NiSi [Pnma], interstitial P, P takes a site of Si and pushes that atom out, under 1 bar each of PH3 and H2, if no compound forms by RPBE on rescaled r2SCAN geometries (remark: not checked against measurements; the lowest interstitial has a host atom off its site, which may take a high barrier to reach; in the undisturbed crystal it would dissolve less, bind to vacancies much more strongly and perhaps move faster) -> log10 of the solubility in P atoms per host atom (100 °C) -34.6, log10 of the solubility in P atoms per host atom (400 °C) -18.8, log10 of the solubility in P atoms per host atom (800 °C) -11.3